Computed values

We ran r²SCAN+rVV10 with HSE06 band edges on I-42d CuAlSe2(103) deposited on I-42d AgAlS2(103), fit 2 (remark: not checked against measurements) and found that its valence band offset ΔEv (positive if lower in AgAlS2) is 1.04 eV and its conduction band offset ΔEc (positive if lower in AgAlS2) is 0.16 eV.

We ran r²SCAN+rVV10 with HSE06 band edges on R-3c AlF3(01-12) deposited on Pca2_1 HfO2(100) and found that its valence band offset ΔEv (positive if lower in HfO2) is -2.92 eV and its conduction band offset ΔEc (positive if lower in HfO2) is 1.79 eV.